an optimally tuned hybrid (PBE-based, with a spin-orbit correction) gives VZn$_2$N$_3$ [Cmc2$_1$] a computed E$_g$^dir − E$_g$ (optimally tuned hybrid) of 0.19 eV.